Computed values

## Sn5STe4 (C2/m)
DFT (r2SCAN) results
V/N: 30.6 Å³ per atom

## barium aluminum niobate (Ba2AlNbO6) (Fm-3m, No. 225)
hybrid DFT (HSE06) results
formation enthalpy: -3.09 eV per atom

## CsNaTeBr4Cl2 (C2, No. 5)
DFT (PBEsol) results
electron band mass: 1.61 m_0

## potassium aluminate (KAlO2) (Pna21, No. 33)
hybrid DFT (HSE06) results
theoretical band gap: 5.59 eV

## TaTiNb4Si4 (P4/m), +1% biaxial strain in the (001) plane, other dimensions held
DFT (r2SCAN) results
lowest optical phonon frequency at Γ (imaginary shown as negative): 103.3 cm-1

## titanium trisulfide (TiS3) (Cmcm, No. 63), +0.75% biaxial strain parallel to (010)
GFN1-xTB (tight binding) results
remark: doubtful: it relaxed to a cell whose proportions differ from the given one's by over 8%
lowest optical phonon frequency at Γ (imaginary shown as negative): 99.55 cm-1

## LaPdGaN (P4/nmm, No. 129)
PET-OMAD-S (machine-learned potential) results
formation enthalpy: -0.96 eV per atom

## BaPbLu4O8 (Amm2, No. 38), +1.5% biaxial strain parallel to (001)
r2SCAN+rVV10+SOC results
theoretical E_g^dir: 3.077 eV

## MgLaAgGe2 (F222)
DFT (r2SCAN) results
electronic DOS in a window of about ±0.4 eV centered on the Fermi energy: 0.416 states/eV per atom
highest Γ-point phonon frequency of the simulation cell: 268.1 cm-1

## VAuAl (P63/mmc, No. 194)
hybrid DFT (HSE06) results
remark: not the ground state
lowest optical phonon frequency at Γ (imaginary shown as negative): 76.58 cm-1

## Ba2Cu3AgO4 (C2/m, No. 12), uniaxial strain ∥ [010]: +1%
AM05 results
theoretical E_g^dir: 1.497 eV

## ilmenite cadmium metastannate, uniaxial strain ∥ [11-20]: -0.75%
DD-r2SCANH results
theoretical band gap: 3.77 eV
experiment: unstrained CdSnO3 (ilmenite, R-3): band gap 3.07 eV